Calculations on yttrium thallium bromide (YTlBr$_4$) (space group Cmmm, orthorhombic) with DFT (PBEsol) yield a volume of 38 Å³ per atom.
With PBE+D3(BJ), we obtain for BaZrTe6 (space group Amm2) a volume of 30 Å³ per atom.
Calculations on SiGe$_5$ (space group I$\bar{4}$m2, tetragonal) with DFT-LDA yield a volume of 21 Å³ per atom.
Calculations on yttrium scandium indium nitride (Y$_5$Sc$_3$In$_4$N$_{12}$) (space group I$\bar{4}$m2, tetragonal) with DFT (PBEsol) yield a volume of 13 Å³ per atom.